Computed values

## Ag0.75Cu0.25AlSe2 (space group I-42d), randomly substituted solid solution
HSE06 hybrid DFT results
calculated band gap with spin-orbit coupling: 2.18 eV
calculated gap bowing: 0.47 eV

## Ba2NiWO6 (space group Fm-3m), neutral Ba vacancy, Ba-rich
r²SCAN+U results
change of net moment: 2 μB

## KIO4 (space group I41/a), F on O's site
r²SCAN with HSE06 band edges results
unpaired electrons (charge +1): 0.00
unpaired electrons (charge 0): 1
unpaired electrons (charge -1): 0.00

## Dy2AuAl6Si4 (space group R-3m), (10-11) surface, ending in Dy over Al
r2SCAN meta-GGA results
surface energy: 1.2 J/m2

## kalininite (ZnCr2S4)
r2SCAN meta-GGA results
formation energy: -1.1 eV/atom

## RbBe2(BO3)F2 (space group R-3c), neutral Be vacancy (VBe), at the Be-rich extreme
r2SCAN meta-GGA results
unrelaxed formation energy: 11.43 eV
change of net moment: 2 μB

## Bi3AsSe3 (space group P21/m), (1 0 -1)-oriented surface, top layer a half-occupied layer of Bi, then Se, a half-occupied layer of As, a half-occupied layer of Bi and Bi
r²SCAN+rVV10 results
surface energy: 0.4 J/m2

## θ-Al2O3, diffusion of O-site Cl via O vacancies, charge state +3
HSE06 hybrid DFT results
migration barrier (along [0 1 0]): 2.42 eV
top of the highest hop in which the guest moves: 1.80 eV

## alpha-quartz SiO2, substitutional Mg on the Si site complexed with substitutional P on the Si site (MgSi–PSi)
HSE06 hybrid DFT results
remark: the host may rearrange around Mg_Si–P_Si(+1)
transition level above valence band (+1/0): 1.28 eV
transition level below conduction band (+1/0): 6.50 eV

## FeAlSi2 (space group Cmcm), (111) surface, ending in Si over Al
r2SCAN meta-GGA results
surface energy: 1.5 J/m2

## wurtzite-derived MgGeN2, small hole polaron
r2SCAN meta-GGA results
trapping energy: 0.04 eV
level above valence band: 0.59 eV
distortion energy: 0.55 eV

## boron subarsenide (B6As), substitutional Si on the As site (SiAs), growth conditions most conducive to defect formation
r²SCAN with HSE06 band edges results
formation energy with Fermi level in mid gap: -0.41 eV

## SrMg2S3 (space group P-3m1), Mg antisite on the Sr site (MgSr)
HSE06 hybrid DFT results
transition level above valence band (+2/0): 0.34 eV
transition level below conduction band (+2/0): 3.20 eV

## VMn2NiP2 (space group Pmc21), (0 0 1)-oriented surface, top layer V, then Mn
r2SCAN meta-GGA results
work function: 3.4 eV

## monoclinic HfO2 (space group P21/c), C on O's site next to Ca on Hf's site
HSE06 hybrid DFT results
remark: the host may rearrange around C_O–Ca_Hf(+4); the host may rearrange around C_O(+6); C_O(+6) may not be converged
binding energy (positive if they attract) (C_O(+6) + Ca_Hf(-2) → C_O–Ca_Hf(+4)): 3.41 eV

## Mn0.75Sc0.25B2 (space group P6/mmm), randomly substituted solid solution
r2SCAN meta-GGA results
volume: 8 Å³/atom

## Ti4NiIr3 (space group I4/mmm), (1 0 1)-oriented surface, top layer a half-occupied layer of Ni, then Ti
r2SCAN meta-GGA results
tensile surface stress averaged over directions: 3.7 N/m

## SrMg4Sn2 (space group P42/mnm), isolated Ba solute atom
r2SCAN meta-GGA results
remark: it replaces Sr
heat of solution at saturation: 0.07 eV
change of volume: 8.7 Å³ per solute atom

## Al17O21N3 (space group P1), N vacancy (VN), 1a (0.86, 0.09, 0.84)
r²SCAN with HSE06 band edges results
remark: further charges may be stable
transition level above valence band (0/-1): 5.79 eV
transition level below conduction band (0/-1): 0.08 eV

## trigonal Se (space group P3121), S on Se's site, in the growth that favours it most
r²SCAN+rVV10 with HSE06 band edges results
formation energy with Fermi level at valence band top (charge 0): 0.14 eV
formation energy with Fermi level at valence band top (charge -1): 2.04 eV
formation energy with Fermi level at valence band top (charge -2): 3.12 eV

## Tb2BiO2 (space group I4/mmm), neutral O vacancy, O-rich
r2SCAN meta-GGA results
unrelaxed formation energy: 6.82 eV

## K3AlP2 (space group P-1)
r²SCAN+rVV10 with HSE06 band edges results
remark: only lower bounds
p type limit above valence band: 0.00 eV
n type limit below conduction band: -0.07 eV

## NiPtSi2 (space group P21/m), isolated P solute atom
r2SCAN meta-GGA results
remark: it replaces Si; with a chemical potential of -0.37 eV for the replaced atom
heat of solution from its element: 0.09 eV

## Hf5Te4 (space group I4/m), (3 1 0)-oriented surface, top layer Te (out of HfTe), then Hf, Te, Hf (out of HfTe) and Hf
r2SCAN meta-GGA results
tensile surface stress averaged over directions: -0.5 N/m